[B2GP-PLYP-D3(BJ)//ωB97X-D3(BJ)] gaseous RhCp(CNMe), name: (cyclopentadienyl)(methyl isocyanide)rhodium (remark: not checked against measurements; spin-contaminated): anion VDE = 1.67 eV
[ωB97M-V//ωB97X-D3(BJ)] gaseous SiH2(NHMe2), name: (dimethylamine)dihydridosilicon (remark: not checked against measurements; the ion is at best metastable): vertical detachment energy (VDE) of the anion as a loosely bound fragment complex = 1.27 eV
[r2SCAN-D4//ωB97X-D3(BJ)] gaseous PhCN, name: benzonitrile (remark: not checked against measurements): anion VDE = 0.35 eV
[B2GP-PLYP-D3(BJ)//ωB97X-D3(BJ)] gaseous HfF4(NH3), name: amminetetrafluorohafnium (remark: not checked against measurements; the ion is at best metastable): vertical detachment energy (VDE) of the anion as a loosely bound fragment complex = 2.36 eV
[B2GP-PLYP-D3(BJ)//ωB97X-D3(BJ)] gaseous Zr(NEtMe)2, name: bis(ethylmethylamido)zirconium (remark: not checked against measurements; spin-contaminated): anion VDE = 0.35 eV
[ωB97M-V//ωB97X-D3(BJ)] gaseous ZrCl(OH), name: chloro(hydroxo)zirconium (remark: not checked against measurements): anion VDE = 1.14 eV
[B2GP-PLYP-D3(BJ)//ωB97X-D3(BJ)] gaseous ZnCl(dmp), name: chloro(3-dimethylaminopropyl)zinc (remark: not checked against measurements; the ion is at best metastable): anion VDE = 0.80 eV
[B2GP-PLYP-D3(BJ)//ωB97X-D3(BJ)] gaseous MoO(OMe)2, name: dimethoxooxomolybdenum (remark: not checked against measurements): anion VDE = 1.15 eV
[ωB97M-V//ωB97X-D3(BJ)] gaseous CHCl2I, name: dichloroiodomethane (remark: not checked against measurements; spin-contaminated; not a one-electron transition, so may not be a spectrum's first strong band): vertical detachment energy (VDE) of the anion as a loosely bound fragment complex = 3.36 eV
[PBE0-D3(BJ)//ωB97X-D3(BJ)] gaseous AlCl2(dmae), name: dichloro(2-dimethylaminoethoxo)aluminium (remark: not checked against measurements; the ion is at best metastable): anion VDE = 1.58 eV
[ωB97M-V//ωB97X-D3(BJ)] gaseous BH(AsH3), name: (arsine)hydridoboron (remark: not checked against measurements): E(neutral) − E(anion) at the rearranged anion geometry = 0.72 eV
[ωB97M-V//ωB97X-D3(BJ)] gaseous CF3CH=CHF, name: (E)-1,3,3,3-tetrafluoropropene (remark: not checked against measurements; the ion is at best metastable): anion VDE = 0.97 eV